Computed values

- clean W(110), WCl5 adsorbed, 1.13 nm² periodic slab model: r²SCAN+rVV10 (remark: a lower, reacted state exists) E_ads of the molecule (negative = bound) -6.14 eV
- amorphous Si₃N₄ with 4.3 NH₂ and 4.3 NH per 100 Å² of surface, pivalic acid adsorbed, 1.16 nm² periodic slab model: rev-vdW-DF2//r²SCAN+rVV10 (remark: not checked against measurements; one patch of a glass that a learned potential made; the slab has a lower form) E_ads of the molecule (negative = bound) -0.99 eV
- H-terminated Si(110) (one H per top-layer Si atom), SiH4 adsorbed, 1.25 nm² periodic slab model: ωB97M-V//r²SCAN+rVV10 (remark: not checked against measurements) E_ads of the molecule (negative = bound) -0.19 eV
- TiN(111) + 1 ML O (next-layer N sites) + 1/3 ML H (on O), bis(cyclopentadienyl)dihydridomolybdenum adsorbed, 0.93 nm² periodic slab model: rev-vdW-DF2//r²SCAN+rVV10 (remark: not checked against measurements) E_ads of the molecule (negative = bound) -0.97 eV
- clean Ru(0001), TiCl4 adsorbed on a full inhibitor layer of acetic acid (bound by AcOH → C2H3O2* + ½ H2; 7.6 per nm²), less one molecule per cell,, 1.57 nm² periodic slab model: r²SCAN+rVV10 (remark: not checked against measurements) E_ads of the molecule (negative = bound) -0.68 eV
- model ruthenium native oxide, disordered RuO₂ on Ru(0001), OH density 3.8 per nm², acetylacetone (enol) adsorbed, 1.57 nm² periodic slab model: r²SCAN+rVV10 (remark: not checked against measurements; one patch of a glass that a learned potential made) E_ads of the molecule (negative = bound) -1.42 eV
- OH-terminated amorphous SiO₂ (4.1 OH nm⁻²), H2O adsorbed on a full inhibitor layer of 2,2,6,6-tetramethyl-3,5-heptanedione (enol) (bound by Hthd + OH* → C11H19O2* + H2O; 1.4 per nm²), 1.45 nm² periodic slab model: rev-vdW-DF2//r²SCAN+rVV10 (remark: r2SCAN+rVV10 missed its lab check on layers' densities and losses; one patch of a glass that a learned potential made; the reference surface relaxed to a lower form; the slab has a lower form) E_ads of the molecule (negative = bound) -0.40 eV
- amorphous HfO2 with 6.7 OH per nm², N,N-dimethylaniline adsorbed, 1.19 nm² cell: rev-vdW-DF2//r²SCAN+rVV10 (remark: not checked against measurements; one patch of a glass that a learned potential made) E_ads of the molecule (negative = bound) -0.96 eV